First-principles data

1. otherwise H-terminated Ge(001)-(2×1), reaction CH2CH(CH3)2* → H* + CH2C(CH3)2(g) (β-hydride elimination; the group's β H atom goes to the Ge atom that bore the alkyl) at the two atoms of one dimer (Ge-CH2CH(CH3)2 and Ge-H), 2.56 nm² supercell: transition-state theory on RPBE//r2SCAN+rVV10 (remark: not checked against measurements) log10 of the rate constant of crossing the barrier in s⁻¹ (300 °C) -8.6, log10 of the rate constant of crossing the barrier in s⁻¹ (400 °C) -5.2, log10 of the rate constant of crossing the barrier in s⁻¹ (500 °C) -2.7